Simulation summary

Formula; Case; Method; Remark; Result
4H-SiC; point defect In_{Si}, 4H polytype, charge 0, spin 1/2, on the hexagonal site of Si, about C1 symmetry, nucleus: Si with 4 C at 1.86 to 1.90 Å, 1.86 Å from the atom with the most spin; DD-PBE0 on HSE06 geometries; -; net spin on the atom (in its Voronoi cell) 0.010 electrons
elementary step MoCl₄* + Al* → MoCl₃* + AlCl* on Mo(111); -; optB88-vdW//rev-vdW-DF2; this method puts whole depositions too far uphill; reaction energy (each species adsorbed separately) -1.65 eV
a-Al₂O₃ slab with 7.2 surface OH per nm²; reaction InCp → In* + C5H5* (InCp = (cyclopentadienyl)indium), lateral cell area: 1.11 nm²; HSE06-D3(BJ)//r2SCAN+rVV10; "not checked against measurements; one patch of a glass that a learned potential made; other bonds change too; the slab has a lower form"; reaction energy (from the separated reactants to the adsorbed products) -0.17 eV
an extra Ga atom in hydrogenated amorphous silicon carbonitride (SiCN:H) with 39% H; charge 0, mean over cells; r2SCAN+rVV10 on r2SCAN geometries; "not checked against measurements; the glass is a bond-switching model; a lower path may be missing; charge or spin leaves the guest in some cells"; barrier to migrate 10 Å from its lowest site 1.74 eV
gaseous RuOCl2; name: dichlorooxoruthenium; B2GP-PLYP-D3(BJ)//ωB97X-D3(BJ); a ground state's spin is unsure; electronic energy of the triplet relative to the singlet 0.28 eV
splitting of cyclo[CH(SiH)CHCHCHCH]* into cyclopentadienyl* and SiH* on C54-type TiSi₂(111) with Si termination; -; harmonic transition-state theory on optB88-vdW//rev-vdW-DF2; "the same calculation in rev-vdW-DF2 missed its lab check on barriers; the surface itself rearranges"; log10 of the backward rate constant in s⁻¹ (300 °C, per site at unit coverages) 7.3
m-ZrO₂; F_{O}-N_{O} associate, charge 0, on the O site with 3 Zr at 2.05 to 2.16 Å and the O site with 4 Zr at 2.15 to 2.27 Å, atom: Zr with 5 O at 2.06 to 2.26 Å, 1 N at 2.12 Å and 1 F at 2.32 Å, 2.1 Å from the defect; HSE06 ΔSCF on r2SCAN geometries; such values missed their lab check, which had only other elements; core-level Zr 3d binding-energy shift (relative to the perfect crystal) -0.31 eV
Si3N4 on Si(001); "Si atom (bonded to 1 H at 1.46 Å and 3 N at 1.68 to 1.72 Å; 1.9 Å into the amorphous Si3N4 from the interface) in a stack"; HSE; one small model of the interface; intrinsic-atomic-orbital (IAO) charge of Si (ground state) 1.30 e
dissociative (e,2e) ionization of gas-phase MoCl(CO)₄ to CO⁺ and neutral MoCl(CO)₃; -; PBE0-D3(BJ)//ωB97X-D3(BJ); not checked against measurements; thermochemical threshold energy at 0 K 15.11 eV
gaseous GeH3(nPr); -; PBE0-D3(BJ); -; "Ge-H distance (centre to ligand) 1.530 Å; Ge-C distance (centre to ligand) 1.952 Å; intrinsic atomic orbital charge on the central Ge 0.49 e; Bader charge on the central Ge 1.42 e"
amorphous Si₂N₂O at surface coverages of 1.7 nm⁻² for NH₂, 3.4 nm⁻² for OH and 3.4 nm⁻² for NH; "band of the rock of NH2 bonded to Si (mixed with the motion of the slab's own bonds; the higher in wavenumber of 2 such; one mode per cell), lateral cell size 1.2 nm²"; rev-vdW-DF2; "not checked against measurements; one small patch, and a learned potential made the glass"; infrared intensity (per cell, field normal to the surface) 0.1 km/mol
a-InGaZnO₄ at a low density of 5.53 g/cm³; O atom (bonded to 2 In, 1 Ga and 1 Zn at 1.85 to 2.39 Å), defect-free, melt-quenched sample 4; LAK on r2SCAN geometries; "such values missed their lab check; a learned potential made the glass"; quadrupole coupling C_Q of ¹⁷O -3.13 MHz
an isolated pair of neutral S and Pd atoms; lowest electronic state found, spin-unrestricted; scalar-relativistic r2SCAN; spin-contaminated, so the true ground state's may differ; net number of unpaired spins (0.3 Å apart) 2
neutral Br atom interacting with a neutral Cs atom in vacuum; Φ = V/VC, with VC the bare-nucleus Coulomb repulsion, lowest electronic state found; scalar-relativistic r2SCAN; not checked against measurements; "screening function (0.7 Å apart) 0.0241; screening function (0.8 Å apart) 0.0168; screening function (0.9 Å apart) 0.0120; screening function (1 Å apart) 0.00884; screening function (1.1 Å apart) 0.00667; screening function (1.2 Å apart) 0.00507"
SiH₃⁺ + O + 2e⁻ channel in electron ionization of gaseous SiH₃O; parent molecule: siloxy radical; PBE0-D3(BJ)//ωB97X-D3(BJ); not checked against measurements; thermochemical threshold energy at 0 K 12.70 eV
amorphous SiO2 with 4.1 Si-CH3 per nm²; etch step (*O)2Si(CH3)2 + HF(g) → (*O)2SiF(CH3) + CH4(g) (HF replacing CH3), at the Si that starts bonded to O at 1.64, O at 1.65, C at 1.84 and C at 1.85 Å, whose 1.84 Å bond breaks, 1.45 nm² cell; r2SCAN+rVV10; "one patch of a glass that a learned potential made; one site of one small amorphous model; charges from the smooth valence density"; "Bader charge of the reacting Si atom at the transition state 3.05 e; Bader charge of the reacting C atom at the transition state -0.66 e; Bader charge of the reacting F atom at the transition state -0.80 e; Bader charge of the reacting H atom at the transition state 0.41 e"